Calculated properties

gas-phase dissociative ionization e⁻ + P(NMe2)3 → P(NMe2)2 + NMe2⁺ + 2 e⁻ / PBE0-D3(BJ)//ωB97X-D3(BJ) (remark: not checked against measurements; a ground state's spin is unsure; the ion is taken intact, though it has a lower isomer) / thermochemical threshold energy at 0 K 11.46 eV
gas-phase dissociative electron attachment e⁻ + TiCpMe3 → TiCpMe2 + CH3⁻ / ωB97M-V//ωB97X-D3(BJ) (remark: not checked against measurements) / thermochemical threshold energy at 0 K 2.23 eV
rutile TiO2 with 2 Sc for Ti and 1 O vacancy in 8 formula units, lowest arrangement found, (101) film clamped to the lattice of IrO2, space group P1, the ideal rutile cell's axes, single domain at 0 K and fixed strain / LDA (remark: the same calculation in r2SCAN+rVV10 missed its lab check; r2SCAN+rVV10 missed a lab check of how strain shifts anatase's soft mode; undoped rutile TiO2 comes out much too soft) / polarization induced by 1 MV/cm (normal to the film, in the softer sense) 3.63 μC/cm² / energy density stored at 1 MV/cm (normal to the film, in the softer sense) 1.82 J/cm³
gaseous Ru(cyclo[CH2CHCHCHCHCH])(C6H6) / ωB97M-V//ωB97X-D3(BJ) / ground-state spin multiplicity 2
the gas-phase dissociative ionization e⁻ + ScF3 → ScF2⁺ + F + 2 e⁻ / CCSD(T)//ωB97X-D3(BJ) (remark: not checked against measurements) / thermochemical threshold energy at 0 K 13.95 eV
gaseous GeF4(NHMe2), name: (dimethylamine)tetrafluorogermanium / binary-encounter-Bethe (BEB) theory on Hartree-Fock orbitals with an ωB97M-V threshold (remark: not checked against measurements) / total electron-impact ionization cross section at 100 eV 12.9 Å² / total electron-impact ionization cross section at 200 eV 11.4 Å² / total electron-impact ionization cross section at 500 eV 7.29 Å² / total electron-impact ionization cross section at 1000 eV 4.57 Å²
Ge-doped GaN (P63mc, 6.25% of N sites substituted, 2.7×10²¹ cm⁻³), periodic array of neutral dopants, at the undoped r2SCAN lattice, no spin-orbit coupling / TASK on r2SCAN geometries (remark: not checked against measurements; the valence band edge is ill-defined) / shift on doping of the lowest level into which the valence band edge splits (majority spin) -0.159 eV / spectral weight of the lowest level into which the valence band edge splits (majority spin) 65 % / shift on doping of the second-lowest level into which the valence band edge splits (majority spin) 2.009 eV / spectral weight of the second-lowest level into which the valence band edge splits (majority spin) 20 %
polar orthorhombic (Pca21) Hf0.5Zr0.5O2 with Si on 6.25% of the cation sites and uncompensated vacancies on 1.56% of the O sites, stress-free, one quasi-random Hf15Zr15Si2O63 cell / LDA (remark: not checked against measurements) / lattice constant a 5.207 Å / lattice constant b 4.981 Å / lattice constant c 4.997 Å